Q: What does r²SCAN give for GaAu2Ca2 in Immm, #71?
A: The imaginary dielectric function ε2 (interband only) at 3 eV is 3.3 and the imaginary dielectric function ε2 (interband only) at 5 eV is 5.4.

Q: What does r²SCAN give for VNb2Si2 in P4/mbm, #127?
A: The imaginary dielectric function ε2 (interband only) at 3 eV is 14 and the imaginary dielectric function ε2 (interband only) at 5 eV is 12.